Calculated properties

[DFT-r2SCAN] Cl replacing Si at a (011) twin boundary in NiSi (MnP-type), areal solute density 1.51 atoms/nm² (remark: not checked against measurements): segregation energy from the same sort of site in bulk NiSi (negative if bound) (most stable site) = -0.37 eV
[scalar-relativistic LDA] single gas-phase pair of neutral Mg and Ar atoms, lowest electronic state found, relative to the separated-atom limit (remark: not checked against measurements): interaction energy (0.4 Å apart) = 1047.8 eV, interaction energy (0.45 Å apart) = 778.9 eV, interaction energy (0.5 Å apart) = 575.0 eV, interaction energy (0.6 Å apart) = 329.1 eV, interaction energy (0.7 Å apart) = 202.5 eV, interaction energy (0.8 Å apart) = 133.2 eV
[optB88-vdW//rev-vdW-DF2] reaction MoCl4(g) + 2/3 Al(CH3)3(g) → Mo(s) + 2/3 AlCl3(g) + 2 CH3Cl(g) (remark: this method missed its lab check, putting depositions too far uphill): electronic reaction energy = -0.96 eV, reaction free energy with each gas at 1 bar (200 °C) = -1.26 eV, reaction free energy with each gas at 1 bar (300 °C) = -1.33 eV, reaction free energy with each gas at 1 bar (400 °C) = -1.39 eV
[RPBE-D3//r²SCAN+rVV10] thiophene adsorbed on bare α-Al2O3(0001), intact molecule, surface coverage 0.73 nm^-2 (remark: not checked against measurements): adsorption energy (negative if bound) = -0.96 eV
[r²SCAN+rVV10 + harmonic transition-state theory on rescaled r²SCAN geometries and vibrations] Nb (#229), H interstitial migration, in H2 at 1 bar, quantum tunnelling not included, treated as a dilute solid solution with no compound phases (remark: the same calculation in r2SCAN missed its lab check on activation energies; rough, as the barrier is comparable to kT; beyond the dilute limit, so only a formal value): log10 of the permeability in atoms/(m s) (100 °C) = 23.8, log10 of the permeability in atoms/(m s) (400 °C) = 21.8, log10 of the permeability in atoms/(m s) (800 °C) = 20.8
[DFT-r2SCAN] Hf0.5Zr0.5O2:Al (Pca2₁, 18.8% cation-site substitution, 4.69% of O sites vacant for charge balance), zero stress, single Hf13Zr13Al6O61 SQS, single domain, axis 1 ∥ long axis, axis 3 ∥ P (fluorite reference) (remark: not checked against measurements): elastic constant C11 = 292 GPa, elastic constant C22 = 329 GPa, elastic constant C33 = 307 GPa, elastic constant C23 = 102 GPa, elastic constant C13 = 72 GPa, elastic constant C12 = 106 GPa
[RPBE//r²SCAN+rVV10] bare Ru(0001), reaction benzaldehyde → C7H5O* + H* (by C-H scission), 1.01 nm² cell (remark: not checked against measurements): reaction energy (from the separated reactants to the adsorbed products) = -1.07 eV
[B2GP-PLYP-D3(BJ)//ωB97X-D3(BJ)] gas-phase ion-pair formation e⁻ + SiCl2(SMe2) → SiCl2⁻ + Me2S⁺ + e⁻ (remark: not checked against measurements): thermochemical threshold energy at 0 K = 8.14 eV
[harmonic transition-state theory on optB88-vdW//rev-vdW-DF2] the reaction W(OH)* → WO* + H* on Si-terminated tetragonal WSi2(112) (remark: the same calculation in rev-vdW-DF2 missed its lab check on barriers; the barrier may be too low, as DFT didn't follow the whole path): log10 of the forward rate constant in s⁻¹ (200 °C) = 0.1, log10 of the forward rate constant in s⁻¹ (300 °C) = 2.2, log10 of the forward rate constant in s⁻¹ (400 °C) = 3.7, log10 of the backward rate constant in s⁻¹ (300 °C, per site at unit coverages) = -2.1
[DFT-r2SCAN] a-InGaZnO4, O atom (bonded to 1 In and 2 Ga; 2.81 Å from the defect) at an O vacancy holding one H (charge -1; as H on metal; the missing O was bonded to 2 In and 1 Ga; nearest metals In at 1.9 Å, In at 2.5 Å, Ga at 3.1 Å, Ga at 3.7 Å and Ga at 3.8 Å) (remark: not checked against measurements; a learned potential made the glass; it may ionize in a larger cell; metals trap two of the electrons, and in HSE06 such forms are almost never as stable as charge +1; without the cell's charged background, about 0.2 eV higher per unit of positive charge; with the core hole its sign may differ): initial-state O 1s binding-energy shift (relative to its element's mean in the defect-free film) = -0.30 eV, initial-state O 1s binding-energy shift (relative to the same atom without the defect) = -0.05 eV
[B2GP-PLYP-D3(BJ)//ωB97X-D3(BJ)] gas-phase ion-pair formation e⁻ + AlMe2(OEt) → AlMe(OEt)⁺ + CH3⁻ + e⁻ (remark: not checked against measurements): thermochemical threshold energy at 0 K = 9.75 eV
[HSE06-D3(BJ)//r²SCAN+rVV10] amorphous HfO2 with 6.7 OH per nm², reaction [C5H7O2]* + Hf(MeCp)2Me(OMe) → Me* + [C5H7O2]Hf(MeCp)2(OMe)* (Hf(MeCp)2Me(OMe) = methoxo(methyl)bis(methylcyclopentadienyl)hafnium) at a full inhibitor layer of acetylacetone (enol) (bound by Hacac + OH* → C5H7O2* + H2O; 3.3 per nm²), less one molecule per cell,, 1.19 nm² cell (remark: not checked against measurements; one patch of a glass that a learned potential made): transition-state energy (relative to the separated reactants) = 1.49 eV, activation barrier (from the adsorbed state) = 2.42 eV
[rev-vdW-DF2] Rh(CH2CHCHCH2)Cp adsorbed on Rh(111) (remark: some starts fell apart, so it may be short-lived): shortest bond from adsorbate Rh to surface Rh = 2.57 Å, shortest bond from adsorbate C to surface Rh = 2.12 Å, longest Rh-C bond length within the adsorbate = 2.51 Å, longest C-C bond length within the adsorbate = 1.49 Å, Rh-H bond length within the adsorbate = 1.93 Å, C-H bond length within the adsorbate = 1.14 Å
[r²SCAN + Boltzmann transport with a constant relaxation time] C14 HfAl2, DFT-r2SCAN optimised crystal structure (remark: this method missed its lab check on Hall coefficients for a constant mean free path; a component's sign depends on the scattering that is assumed): ordinary weak-field Hall coefficient at 295 K (negative if electron-like) (field along a) = 20.4 ×10⁻¹⁰ m³/C, ordinary weak-field Hall coefficient at 295 K (negative if electron-like) (field along c) = -8.54 ×10⁻¹⁰ m³/C, ordinary weak-field Hall coefficient at 295 K (negative if electron-like) (averaged over directions) = 10.7 ×10⁻¹⁰ m³/C
[transition-state theory on rev-vdW-DF2//r²SCAN+rVV10] OH-terminated amorphous SiO2 (4.1 OH nm⁻²), etch step (*O)3SiF + SF4(g) → (*O)2SiF2 + *OSF3 (SF4 breaking the Si-O back bond), cleavage of the 1.60 Å bond of the Si initially coordinated by F at 1.58 Å and O at 1.60, 1.61 and 1.63 Å, cell area 1.45 nm² (remark: r2SCAN+rVV10 missed its lab check on barriers; one patch of a glass that a learned potential made; one site of one small amorphous model; the reference surface relaxed to a lower form; the surface is metastable, as it has a lower form): log10 of the rate of crossing the barrier in s⁻¹ (from the gas at 1 Torr, per free site, 25 °C) = -7.7, log10 of the rate of crossing the barrier in s⁻¹ (from the gas at 1 Torr, per free site, 250 °C) = -4.2, log10 of the rate of crossing the barrier in s⁻¹ (from the gas at 1 Torr, per free site, 600 °C) = -2.1, log10 of the rate constant of crossing the barrier in s⁻¹ (from the adsorbed state, 25 °C) = -3.9, log10 of the rate constant of crossing the barrier in s⁻¹ (from the adsorbed state, 250 °C) = 2.7, log10 of the rate constant of crossing the barrier in s⁻¹ (from the adsorbed state, 600 °C) = 6.2
[r²SCAN-D4//ωB97X-D3(BJ)] gaseous RhCp(thf)⁻, quartet, in loosely held pieces, anion of: (cyclopentadienyl)(tetrahydrofuran)rhodium (remark: a ground state's spin is unsure): electronic energy of the doublet relative to the quartet = 0.10 eV
[LAK] Ta2Se3 (#11), crystal structure from r2SCAN, cell edges b, a, c in order of increasing length: product ρλ of resistivity and mean free path (constant mean free path, from the conductivity's mean over directions) = 39.1 ×10⁻¹⁶ Ω m²
[harmonic transition-state theory on r²SCAN+rVV10//rev-vdW-DF2] the reaction NHN* → NH* + N* on Mo/N-terminated β-Mo2N(001) (remark: the same calculation in rev-vdW-DF2 missed its lab check on barriers): log10 of the forward rate constant in s⁻¹ (200 °C) = 2.3, log10 of the forward rate constant in s⁻¹ (300 °C) = 4.3, log10 of the forward rate constant in s⁻¹ (400 °C) = 5.7, log10 of the backward rate constant in s⁻¹ (300 °C, per site at unit coverages) = -8.1
[r²SCAN on HSE06 geometries] 3C-SiC, (H_i + v_Si) complex, 3C polytype, charge -1, spin 1, about C3v symmetry, nucleus: Si with 4 C at 1.88 to 1.89 Å, 4.65 Å from the atom with the most spin, mean of 6 alike: net spin on the atom (in its Voronoi cell) = 0.004 electrons
[transition-state theory on r²SCAN+rVV10] clean GaN(0001)-2×2 with Ga adatoms, reaction GeH4(g) → GeH3* + H* (dissociative adsorption; GeH3 goes to the Ga rest atom and H to the Ga adatom) at an adatom and the nearest rest atom (bare Ga and bare Ga), 1.05 nm² cell (remark: this method missed its lab check on barriers): log10 of the rate of crossing the barrier in s⁻¹ (from the gas at 1 Torr, per free site, 700 °C) = 3.5, log10 of the rate of crossing the barrier in s⁻¹ (from the gas at 1 Torr, per free site, 900 °C) = 3.6, log10 of the rate of crossing the barrier in s⁻¹ (from the gas at 1 Torr, per free site, 1100 °C) = 3.7, log10 of the rate constant of crossing the barrier in s⁻¹ (from the adsorbed state, 700 °C) = 10.0, log10 of the rate constant of crossing the barrier in s⁻¹ (from the adsorbed state, 900 °C) = 10.5, log10 of the rate constant of crossing the barrier in s⁻¹ (from the adsorbed state, 1100 °C) = 10.8
[optB88-vdW//rev-vdW-DF2] reaction CNH2* → NH2* + C* on Si-terminated HfSi(210) (axes b < c < a) (remark: not checked against measurements; the surface itself rearranges): reaction energy (each species adsorbed separately) = 0.17 eV
[B3LYP-D4/C-PCM] third intermediate in the aqueous cleavage of the Si-N bond of SiF3-N(SiH3)2 (a cluster model of silicon nitride) by NH2OH (by its O), 3 further explicit waters, etchant at 1 mol/L, associative path; at this point: adduct: Si-N distance (bond to the leaving group) = 1.966 Å
[optB88-vdW//PBE0-D3(BJ)] the gas-phase reaction Al(CH3O)Cl2 → Al(HCHO)Cl + HCl (remark: not checked against measurements): reaction enthalpy at 298 K = 359.9 kJ/mol
[r²SCAN-D4//PBE0-D3(BJ)] gas-phase reaction B(NH2)(NMe2)2 → B(NH2)(NMe2) + NMe2 (remark: not checked against measurements): bond dissociation enthalpy at 298 K = 418.3 kJ/mol
[r²SCAN+rVV10] pyrrole adsorbed on bare anatase TiO2(101), intact molecule, surface coverage 0.86 nm^-2: adsorption energy (negative if bound) = -0.89 eV
[rev-vdW-DF2//r²SCAN+rVV10] bare TiN(100) surface, imidazole adsorbed, 1.16 nm² periodic slab model (remark: not checked against measurements; its electronic state is in doubt): molecular adsorption energy (negative if bound) = -1.03 eV
[DFT-r2SCAN] bixbyite In2O3 (#206), (C_O + C_O) complex, net charge +2 e (remark: such values missed their lab check, which had only other elements): initial-state In 3d binding-energy shift from the perfect crystal (one atom 2.2 Å from the defect's centre) = 1.27 eV, initial-state In 3d binding-energy shift from the perfect crystal (mean over 2 atoms 2.8 Å from the defect's centre) = 0.89 eV, initial-state In 3d binding-energy shift from the perfect crystal (mean over 2 atoms 2.9 Å from the defect's centre) = 0.92 eV, initial-state In 3d binding-energy shift from the perfect crystal (mean over 2 atoms 3.8 Å from the defect's centre) = 0.95 eV
[r²SCAN+rVV10 with HSE06 band edges] α-As2Te3 (C2/m), interstitial Li, in the growth that favours it most, with chemical potentials relative to the elements of -1.76 eV for Li (remark: a lower state may be missing; not checked against measurements): formation energy with Fermi level at valence band top (charge +1) = 0.15 eV, formation energy with Fermi level at valence band top (charge -1) = 1.91 eV, formation energy with Fermi level in mid gap = 0.54 eV
[RPBE//PBE0-D3(BJ)] the gas-phase reaction cod → cyclo[CH2CHCHCH2CHCHCHCH] + H2, cod: 1,5-cyclooctadiene (remark: the same calculation in ωB97M-V missed its lab check on main-group barriers): activation enthalpy at 298 K (one step) = 244.1 kJ/mol
[r²SCAN+rVV10] low-k organosilicate glass (SiCOH) with a 2:3 CH3:Si ratio (Si27C18O45H54 supercell), reaction Si-CH3 + CH3OH → Si-OCH3 + CH4 of one molecule with one Si-CH3 bond, one site picked for a low-lying TS, d(Si–C) = 1.83 Å, attacked Si bound to 3 O + 1 C, leaving C to 3 H + 1 Si, ∠Si–C–X = 111°, 111°, 111° (remark: this method missed its lab check on reaction energies; the glass is a bond-switching model): free energy of reaction (each gas at 1 bar, with the by-product removed to the gas, 25 °C) = -1.12 eV, free energy of reaction (each gas at 1 bar, with the by-product removed to the gas, 400 °C) = -0.98 eV, free energy of reaction (each gas at 1 bar, with the by-product removed to the gas, 900 °C) = -0.79 eV
[r²SCAN with semicore states] a-InGaZnO (In:Ga:Zn = 4:1:1), Zn atom (bonded to 4 O at 1.93 to 2.14 Å), sample 1, generated by quenching, no defect introduced (remark: such values missed their lab check; a learned potential made the glass): quadrupole coupling C_Q of ⁶⁷Zn = 25.0 MHz
[r²SCAN ΔSCF on r²SCAN+rVV10 geometries] bare AlN(10-10), Si atom (in C2H7Si; bonded to H and 2 C, and to N of the surface) of reacted SiHMe3 (split into C2H7Si (on Al and N) and CH3 (on Al)), coverage 1.08 per nm² (remark: its lab check passed, but had no case like this; other products may be lower): core-level Si 2p3/2 binding energy (from the vacuum level of the adsorbate-free surface, calibrated to one measured line) = 106.13 eV